Compound & Space group & Case & Theory & Remark & Result \\
\hline
ordered Hg0.2Zn0.8Te & R3m & - & HSE & - & calculated smallest direct gap 1.279 eV \\
ordered W0.5Mo0.5Si0.5Ge1.5 & Cm & -1% [100] uniaxial strain & MACE-MPA-0 (machine-learned potential) & without LO-TO splitting & highest zone-center phonon frequency 308 cm⁻¹ \\
SrAuAs & P-6m2 & fixed SrAuP cell & GGA-PBEsol & without LO-TO splitting & highest zone-center phonon frequency 218 cm⁻¹ \\
ordered Mg0.25Zn0.5Cd0.25Te & Pm & - & revPBE0 & - & volume 32.3 Å³ per atom \\